Simulation summary

r2SCAN-D4/SMD//B3LYP-D4 run on reaction in which peracetic acid oxidizes the Si–Ge bond of the SiGe model cluster Si(GeH₃)₂(OH)–GeH₃ in water, microsolvated by 3 additional H2O, c(etchant) = 1 mol/L, oxidation in multiple steps (remark: this method missed its lab check; ωB97M-V's barriers for Ge and SiGe are far above those from measured etch rates) finished: Gibbs free energy barrier at 25 °C (largest rise from the reactants or any preceding minimum) = 66.8 kJ mol⁻¹, common logarithm of the transition-state theory (TST) rate per bond per second in 1 molar etchant at 25 °C = 1.1